Calculated properties

Q: What does PET-OMat-S (machine-learned potential) give for AlAu₂Pd₃ (Cmmm, #65) (biaxially strained by -1% in the (001) plane)?
A: The energy relative to the unstrained cell is 0.648 meV/atom and the mean in-plane stress, positive in tension is -0.697 GPa.